Calculated properties

RPBE ΔSCF on r2SCAN+rVV10 geometries gives a surface Co atom (bonded to H and 9 Co, and to Si of the adsorbate; 0.1 Å above the adsorbate-free surface's top heavy atom; one of 4 alike) beside intact adsorbed Si2H6 on uncovered (0001) face of cobalt (coverage 1.19 × 10¹⁴ cm⁻²) (remark: its lab check passed, but had no case like this; partly dissociated, with a bond stretched by over 18%; at best metastable, as a reacted form is lower; about the mean of a spin-split line) a core-level Co 2p3/2 binding-energy shift (relative to the substrate's own line) of 0.05 eV.

PBEsol ΔSCF on r2SCAN+rVV10 geometries gives a Co atom (bonded to 5 C and Co, and to Ge of the surface) of intact adsorbed dicobalt hexacarbonyl tert-butylacetylene on bare Ge(100) in the p(2×2) buckled-dimer reconstruction (coverage 0.78 × 10¹⁴ cm⁻²) (remark: not checked against measurements; partly dissociated, with a bond stretched by over 18%; less sure for a transition metal in a compound) a core-level Co 2p3/2 binding-energy shift (relative to Co bonded to 5 C and Co in gaseous CCTBA) of -1.90 eV.

PBEsol ΔSCF on r2SCAN+rVV10 geometries gives a Co atom (in C2CoNO3; bonded to N and 2 C, and to O of the surface) of the adsorbed product of the step Co(CO)3(NO) → Co(CO)2(NO)* + CO on hydroxylated monoclinic HfO2(-111) surface (2.3 terminal OH/nm², 2.3 bridging OH/nm²) (coverage 0.76 × 10¹⁴ cm⁻²) (remark: not checked against measurements; the product may have lower forms; less sure, as electrons probably drifted into a level that the hole pulls down; less sure for a transition metal in a compound) a core-level Co 2p3/2 binding-energy shift (relative to Co bonded to N and 3 C in gaseous Co(CO)3(NO)) of -2.00 eV.

HSE06 ΔSCF on r2SCAN+rVV10 geometries predicts that a Co atom (in CHCoO2; bonded to 2 O and C, and to 2 O of the surface) of the adsorbed product of the step O-Co(C5H5)* + HCOOH → O-Co(O2CH)* + CpH (earlier: CoCp2 binds at O-H and loses Cp as CpH) on α-cristobalite SiO2(101) surface with 4.9 single silanol groups per nm² (coverage 0.61 × 10¹⁴ cm⁻²) (remark: not checked against measurements; the product may have lower forms; less sure, as electrons probably drifted into a level that the hole pulls down; about the mean of a spin-split line; functionals disagree widely; less sure for a transition metal in a compound) has a core-level Co 2p3/2 binding-energy shift (relative to Co bonded to 7 C in gaseous CoCp(CO)2) of 2.52 eV.

PBEsol ΔSCF on r2SCAN+rVV10 geometries gives a Co atom (bonded to 4 C and Co) of intact adsorbed Co2(CO)8 on bare CoSi2(111) slab whose topmost trilayer is Si–Co–Si (coverage 0.91 × 10¹⁴ cm⁻²) (remark: its lab check passed, but had no case like this; at best metastable, as a reacted form is lower; a charge-transfer final state, so the main line may lie higher; less sure for a transition metal in a compound) a core-level Co 2p3/2 binding-energy shift (relative to the substrate's own line) of 1.84 eV.

PBEsol ΔSCF on r2SCAN+rVV10 geometries gives a Co atom (in a molecule with no bond to the surface; bonded to 7 C) of intact adsorbed CoCp(CO)2 on surface-hydroxylated (0001) α-Al2O3 (areal density of bridging OH = 15.3 nm⁻²) (coverage 0.73 × 10¹⁴ cm⁻²) (remark: not checked against measurements; less sure for a transition metal in a compound) a core-level Co 2p3/2 binding-energy shift (relative to Co bonded to 7 C in gaseous CoCp(CO)2) of -0.74 eV.